Calculated properties

[r2SCAN] Cr0.125Mg0.875O [Fm-3m], random alloy: site-averaged size of the atomic-sphere spin moment on chromium = 3.10 Bohr magnetons
[r²SCAN+rVV10] Ge0.875V0.125S [Pnma], random alloy (remark: The cell didn't keep the structure that is given, since its layers have bonded to each other (one V-S contact between them has closed from 3.18 to 2.51 Å), so its values are those of a distorted form): site-averaged size of the atomic-sphere spin moment on vanadium = 2.28 Bohr magnetons